Computed values

1. Si-I, substitutional Au adjacent to interstitial Cr (Au_Si–Cr_i), charge 0, spin 3/2, about C3v symmetry, nucleus: Si with 4 Si at 2.36 to 2.42 Å and 1 Cr at 2.75 Å, 2.75 Å from the atom with the most spin, mean of 3 alike: DD-PBE0 on HSE06 geometries (remark: may be spin-contaminated; sensitive to the k-mesh; the isotropic part lacks core polarization) Si-29 contact hyperfine constant 2.44 MHz, silicon-29 dipolar hyperfine coupling constant (A∥ − A_iso)/2 -2.11 MHz